Cd2S3SeZn2 (space group Pmm2) / GGA-PBE / atomic volume: 23.8 A^3/atom
As2B3Sb (space group Imm2), (100)-oriented surface, 6.9 Å film / revPBE / E_vac − E_CBM: 4.59 eV